DFT results

Zn3HfRh8 [P3m1] by BEEF-vdW -> formation energy -0.17 eV per atom
CrNb3C2N2 [P3m1, #156] by GGA-PBEsol -> formation energy -0.72 eV per atom
SrRh2SiGe [P4/nmm] by HSE06 hybrid DFT -> formation energy -0.90 eV per atom
SnPt2Zr [P42/mmc, #131] by SevenNet-0 (machine-learned potential) (remark: doubtful: it relaxed to a cell whose proportions differ from the given one's by over 8%) -> formation energy -0.73 eV per atom
TaScP2 [P4/mmm, #123] by HSE06 hybrid DFT (remark: doubtful: it includes the strain energy of another functional's geometry) -> formation energy -1.09 eV per atom
CoPd2Hf [P4/mmm, #123] by GGA-PBEsol -> formation energy -0.61 eV per atom
RhAu3Cu4 [I4/mmm] by DFT-LDA -> formation energy -0.02 eV per atom
Cd3BeS4 [I-42m, #121] by GGA-PBEsol -> formation energy -0.73 eV per atom
AlY4P5 [I4/m, #87] by BEEF-vdW (remark: doubtful: it includes the strain energy of another functional's geometry) -> formation energy -1.29 eV per atom
BiCs3Br6 [Fm-3m, #225] by r2SCAN+D4 -> formation energy -1.70 eV per atom
SnAu2SbBi2 [Cm, #8] by GGA-PBEsol -> formation energy -0.05 eV per atom
InCuAu2 [I4/mmm, #139] by r2SCAN+SOC (remark: doubtful: it includes the strain energy of another functional's geometry) -> formation energy -0.11 eV per atom
Mo2Y5S12 [C2/m, #12] by r2SCAN meta-GGA -> formation energy -1.76 eV per atom
Sc4Si3GeO14 [R-3m, #166] by GGA-PBEsol -> formation energy -3.11 eV per atom
Ru4OsCrTi6 [Immm, #71] by PET-OMat-S (machine-learned potential) -> formation energy -0.62 eV per atom
Nb2PtAg3 [Pmm2] by OFR2 (remark: doubtful: it includes the strain energy of another functional's geometry) -> formation energy 0.00 eV per atom